| formula | system | method | remark | transition level above valence band of Si0.25Ge0.75 (+2/+1) [eV] | transition level above valence band of Si0.25Ge0.75 (+2/0) [eV] |
|---|---|---|---|---|---|
| near-interface O vacancy at SiO2 on fully relaxed Si0.25Ge0.75(001) | a-SiO2 side, 4.0 Å from interface 1, site with 2 Si nearest neighbors | HISS | one site in one model; one charge is only metastable; not converged with the cell's size; the same calculation in HSE06 missed its lab check | -0.64 | -1.63 |